Simulation summary

Crystal & Symmetry & Case & Method & Result \\
\hline
Pb$_{2}$ZrNbO$_{6}$ & Fm$\bar{3}$m & - & LDA & electronic density of states near the Fermi level (within about 0.4 eV) 0.368 states/eV per atom \\
SnGe$_{3}$Se$_{2}$Te$_{2}$ & Pm & neutral Te-on-Se antisite defect (3-fold site), 32-atom cell, chemical potentials of the pure elements & r²SCAN & formation enthalpy 0.38 eV \\
CuPt-ordered Ga$_{2}$PAs & - & - & revPBE & enthalpy of formation -0.38 eV atom⁻¹ \\
Cd$_{2}$Zn$_{2}$S$_{3}$Se & P3m1 & neutral Zn-site vacancy (next to 3 S and 1 Se), 32-atom supercell & PBEsol & average nearest-neighbor outward relaxation at the defect site -0.069 Å; largest displacement magnitude among host-lattice atoms 0.321 Å \\